crystal & symmetry & case & functional & remark & result \\
\hline
3C-SiC & - & B_C, 3C polytype, charge 0, spin 1/2, about C1 symmetry & r2SCAN on HSE06 geometries & - & combined contribution of all boron atoms to the net spin magnetisation 0.30 electrons; combined contribution of all carbon atoms to the net spin magnetisation 0.52 electrons; combined contribution of all silicon atoms to the net spin magnetisation 0.19 electrons \\
diamond cubic Si & Fd-3m & B on Si's site next to S on Si's site, charge 0, spin 1/2, about C3v symmetry & DD-PBE0 on HSE06 geometries & probably depends on the cell's size & combined contribution of all boron atoms to the net spin magnetisation 0.24 electrons; combined contribution of all sulfur atoms to the net spin magnetisation 0.03 electrons; combined contribution of all silicon atoms to the net spin magnetisation 0.73 electrons \\